Simulation summary

[r2SCAN] TaNbN₂ (tantalum niobium nitride) (No. 51): electron-phonon coupling parameter = 0.189, electronic mean free path at T = 300 K = 14.19 nm
[PBEsol] Ga₄N₃As (No. 156), +3% (101̄0) biaxial strain, out-of-plane dimension fixed: electron-phonon coupling parameter = 0.319, electronic mean free path at T = 300 K = 14.68 nm
[r2SCAN] intermetallic CuAg₃In₂ (No. 10): electron-phonon coupling parameter = 0.440, electronic mean free path at T = 300 K = 12.39 nm
[PBEsol] α-VIr: electron-phonon coupling parameter = 0.228, electronic mean free path at T = 300 K = 8.960 nm
[r2SCAN] TaNiCuZn (F-43m): electron-phonon coupling parameter = 0.299, electronic mean free path at T = 300 K = 5.999 nm
[PBEsol] HfZrSi2 (Amm2), on the lattice of HfZrGa2: electron-phonon coupling parameter = 0.176, electronic mean free path at T = 300 K = 15.46 nm
[r2SCAN] Lu3Zr (Pm-3m) (remark: doubtful): electron-phonon coupling parameter = 0.920, electronic mean free path at T = 300 K = 1.489 nm
[PBEsol] Mo2NiRh (Pmm2), on the lattice of Mo2IrRh: electron-phonon coupling parameter = 0.438, electronic mean free path at T = 300 K = 4.687 nm
[PBEsol] TaMoCN (No. 31), in the TaNbCN lattice: electron-phonon coupling parameter = 0.728, electronic mean free path at T = 300 K = 2.972 nm
[r2SCAN] intermetallic YNi₄Al (No. 65): electron-phonon coupling parameter = 0.181, electronic mean free path at T = 300 K = 11.42 nm
[r2SCAN] Ge₃C (No. 160), -2.25% uniaxial deformation along [112̄0], cell otherwise fixed (remark: doubtful): electron-phonon coupling parameter = 0.240, electronic mean free path at T = 300 K = 10.50 nm
[r2SCAN] TiMoGe₄ (titanium molybdenum germanide) (No. 12): electron-phonon coupling parameter = 0.308, electronic mean free path at T = 300 K = 9.403 nm